We ran r2SCAN meta-GGA on the (101) surface of CuScSi (Pnma, No. 62) and found that its r2SCAN-calculated energy of nondissociative adsorption of CH₄ is -0.24 eV.
We ran r2SCAN meta-GGA on the (010) surface of PtY (Cmcm, No. 63) and found that its r2SCAN-calculated energy of nondissociative adsorption of CH₄ is -0.15 eV.
We ran r2SCAN meta-GGA on the (100) surface of Ge₂NdNi₂ (I4/mmm, No. 139) and found that its r2SCAN-calculated energy of nondissociative adsorption of CH₄ is -0.24 eV.
We ran r2SCAN meta-GGA on the (0001) surface of GdIrSn (P6̄2m, No. 189) and found that its r2SCAN-calculated energy of nondissociative adsorption of CH₄ is -0.11 eV.
We ran r2SCAN meta-GGA on the (103) surface of NdNi₂P₂ (I4/mmm, No. 139) and found that its r2SCAN-calculated energy of nondissociative adsorption of CH₄ is -0.18 eV.
When the (210) surface of LuIrIn (Pnma) is calculated with r2SCAN meta-GGA, the r2SCAN-calculated energy of nondissociative adsorption of CH₄ is -0.23 eV and the adsorption energy ΔE_ads of CH₄ dissociated into neighboring fragments, calculated with r2SCAN is 0.03 eV.
We ran r2SCAN meta-GGA on the (110) surface of Heusler AlHfPd₂ (Fm3̄m, No. 225) and found that its r2SCAN-calculated energy of nondissociative adsorption of CH₄ is -0.35 eV and its adsorption energy ΔE_ads of CH₄ dissociated into neighboring fragments, calculated with r2SCAN is -0.45 eV.
When the (011) surface of Cu₂Ir₂La₃Zn₄ (Immm, No. 71) is calculated with r2SCAN meta-GGA, the r2SCAN-calculated energy of nondissociative adsorption of CH₄ is -0.18 eV.